Computed values

When NiAu3 (#129) is calculated with r2SCAN (remark: the magnetic order is undecided), the magnetic moment is 0.2 μB/atom.